First-principles data

We ran r2SCAN+rVV10//rev-vdW-DF2 on the reaction MoOCl4(g) + 2 SiH(CH3)3(g) → Mo(s) + 2 SiCl2(g) + CO(g) + 5/2 H2(g) + 5 CH3(g) (remark: this method missed its lab check, putting depositions too far uphill) and found that its electronic reaction energy is 14.19 eV, its reaction free energy with each gas at 1 bar (200 °C) is 7.94 eV, its reaction free energy with each gas at 1 bar (300 °C) is 6.85 eV and its reaction free energy with each gas at 1 bar (400 °C) is 5.75 eV. We ran r2SCAN+rVV10//rev-vdW-DF2 on the reaction Ru(PhEt)(chd)(g) + 8 O2(g) → Ru(s) + C6H6(g) + 8 CO2(g) + 6 H2(g) (PhEt: ethylbenzene, chd: 1,3-cyclohexadiene) (remark: this method missed its lab check, putting depositions too far uphill) and found that its electronic reaction energy is -30.55 eV, its reaction free energy with each gas at 1 bar (200 °C) is -34.89 eV, its reaction free energy with each gas at 1 bar (300 °C) is -35.60 eV and its reaction free energy with each gas at 1 bar (400 °C) is -36.33 eV.